| crystal | space group | case | method | DOS within ~0.2 eV of E<sub>F</sub> [states/eV per atom] |
|---|---|---|---|---|
| Hf<sub>5</sub>C<sub>4</sub>N(100) surface | C2/m | 18.7 Å slab | DFT-HSE06 | 0.190 |